Simulation summary

| Compound | Space group | Method | DOS(EF) [per eV per atom] |
|---|---|---|---|
| CoNiCu₂ | R3m | DFT (r2SCAN) | 0.60 |
| Hf₂V₄Ga₃C₃ | C2/c | DFT (r2SCAN) | 0.46 |
| Sn₃SbTe₂ | Immm | r²SCAN+rVV10 | 0.42 |
| Pd₁₂InSb₃ | P4/mmm | DFT (r2SCAN) | 0.47 |